First-principles data

1. clean monoclinic HfO2(-111) surface, recoil ejection of Hf from the surface, kick along the outward normal to the Hf atom, which has 6 Hf-O bonds to the surface and lies 0.91 Å below the highest atom, 1.31 nm² cell at 0 K, one trajectory after a recoil of 17.38 eV: r2SCAN molecular dynamics outward z-displacement of Hf at time 13.65 fs 0.58 Å, outward z-displacement of Hf at time 25.26 fs 1.02 Å, outward z-displacement of Hf at time 41.1 fs 1.55 Å, outward z-displacement of Hf at time 58.99 fs 2.06 Å, outward z-displacement of Hf at time 78.66 fs 2.51 Å, outward z-displacement of Hf at time 108.3 fs 3.04 Å
2. Ge, O-As pair (O_i–As_Ge), in its lowest form at each charge: DFT-r2SCAN lowest principal value of the elastic dipole tensor for q = +1, EF = E_VBM (positive = expansive) 3.2 eV, middle eigenvalue of the elastic dipole tensor, charge state +1, EF at the valence band maximum (positive for lattice expansion) 3.7 eV, P1 in the +1 charge state for EF = Ev (elastic dipole principal values ordered P1 ≥ P2 ≥ P3, positive for dilatation of the crystal) 14.6 eV
3. gas-phase dissociative electron attachment e⁻ + SiMe3(O2CH) → SiMe3⁻ + O2CH: ωB97M-V//ωB97X-D3(BJ) (remark: not checked against measurements) minimum energy thermochemically required for the reaction at 0 K 4.58 eV
4. amorphous Al2O3 with an OH coverage of 7.2 nm⁻², etch step *Al + *OH + HBr(g) → *Al-Br + H2O(g) (HBr turning OH into H2O), 1.11 nm² cell: HSE06-D3(BJ)//r2SCAN+rVV10 (remark: not checked against measurements; a better way to the gas may need less; one patch of a glass that a learned potential made; other bonds change too; the surface is metastable, as it has a lower form) E_des of the gaseous product 0.45 eV
5. zinc-blende SiC, vacant Si site (Va_Si), net spin 1 μB at charge +1 and 0 μB at charge 0: HISS (remark: the same atoms are lower as another defect; may be a broken-symmetry spin state; the spin is unsure; this method missed its lab check) (0/+1) charge transition level above the VBM 0.09 eV, (0/+1) charge transition level below the CBM 2.66 eV
6. stack of α-In2Se3-type In2S3 (fourfold side down), α-In2Se3-type In2S3 (fourfold side down) and α-In2Se3-type In2S3 (fourfold side up) (bottom to top) in AbBcA BcCaB CbAaC stacking, sites lettered from the bottom, anions in capitals: HSE06 on r2SCAN+rVV10 geometries (remark: not checked against measurements) energy of the top of the valence band measured from the vacuum level on the upper side, at 0.39 of the distance from Γ to K -5.995 eV, VBM weight on layer 1 from the bottom 0.00 %, VBM weight on layer 2 from the bottom 50 %, VBM weight on layer 3 from the bottom 50 %, Γ-valley conduction band edge Ec relative to the vacuum level on the upper side -5.650 eV, layer 1 character of the conduction-band minimum (bottom layer = 1) 97 %
7. Cl-terminated Si(100)-(2×1) (one Cl per dimer atom), one impact of a neutral 25 eV Ar atom, incident along the normal, aimed at a point 0.1 Å from the middle of the widest gap between the top atoms, on a line that passes 1.90 Å from Si 1.2 Å below the top and 0.15 Å from Si 2.5 Å below the top, slab at 0 K, depths below the host's highest atom, negative above it: r2SCAN molecular dynamics (remark: one trajectory, not a mean) nearest-neighbor distance dNN of the projectile at 556 fs 2.69 Å
8. the aqueous equilibrium [Al(HO2)(H2O)5]²⁺ ⇌ [Al(HO2)(OH)(H2O)4]⁺ + H⁺, ligand, in any protonation state: peroxide: r2SCAN-D4/SMD//B3LYP-D4 with no outer waters and a literature proton hydration energy (remark: the same calculation in ωB97M-V/SMD missed its lab check; the method's mean absolute error on like measurements is 4.0 log units) pKa (25 °C) 0.6
9. isolated system of one neutral titanium atom and one neutral iridium atom, lowest electronic state found, relative to the separate atoms: scalar-relativistic PBE0 (remark: not checked against measurements; lacks spin-orbit coupling, which matters here) interatomic potential energy U(r) at r = 1.6 Å -0.395 eV, interatomic potential energy U(r) at r = 1.8 Å -3.901 eV
10. AlAs (#216), (110) APB, after sliding sideways from the ideal structure, with 2×10²⁰ free holes per cm³: DFT-r2SCAN normal displacement across the fault (positive for expansion) 0.082 Å
11. gas-phase ion-pair formation e⁻ + SnMe3(NMe2) → SnMe2(NMe2)⁺ + CH3⁻ + e⁻: ωB97M-V//ωB97X-D3(BJ) (remark: not checked against measurements) minimum energy thermochemically required for the reaction at 0 K 8.79 eV
12. SrTiO3 (#221), cubic perovskite structure, in shear on (001) along [100], other stresses relaxed: DFT-PBEsol (remark: not checked against measurements; in r2SCAN the structure is unstable, or nearly so, even before it's strained; earlier instabilities weren't tested) critical engineering shear strain at the stress peak 31.5 %
13. gaseous [AgCl]2: PBE0-D3(BJ) molecular dipole 0.02 D, HOMO level -7.43 eV, computed frontier orbital energy gap 4.94 eV, ZPE correction to the electronic energy 5.9 kJ/mol, S° at T = 298 K 356 J/(mol K), harmonic ν̃ of the most intense IR band 253 1/cm
14. GaN, substitutional Fe on the Ga site (Fe_Ga), charge 0, spin 5/2, about C3v symmetry, nucleus: Fe with 4 N at 1.96 to 1.97 Å, part of the defect and with the most spin: DFT-HSE06 site spin magnetisation (Voronoi-cell integration) 4.136 electrons, net s-electron spin within the atom's projector augmented-wave sphere 0.017 electrons, Np↑ − Np↓ in the atom's PAW sphere 0.091 electrons, d-orbital spin population in the atom's PAW sphere 3.935 electrons
15. clean Mo(110), 1-octanethiol adsorbed, 1.54 nm² cell, gas at 10 Pa: transition-state theory on optB88-vdW//r2SCAN+rVV10 (remark: not checked against measurements) log₁₀ of the equilibrium fractional surface coverage of the undissociated molecule at 250 °C, reactions excluded 0.0
16. molybdenum at the coincidence interface joining Ru(0001) to bcc Ta(110), one solute atom per 0.76 nm², matched at 6:5 surface cells, rotated by 19.5°, Ta strained by 0.2% and -1.8%: DFT-r2SCAN (remark: this method missed its lab check; an idealized interface, with no sites tried inside the Ta; the conductor would break within itself first) Rice-Wang change in work of separation per solute atom, solute on the Ru fracture surface (negative if embrittling) -0.26 eV, change in work of separation per unit area (solute on the Ru fracture surface) -0.05 J m-2